First-principles data

| Formula | Space group | Theory | Result |
|---|---|---|---|
| HfNbCS | P-6m2 | hybrid DFT (HSE06) | theoretical band gap Eg 0.00 eV |
| SmNiSi | I41md | PBEsol+U | net spin moment 1.78 μB per atom |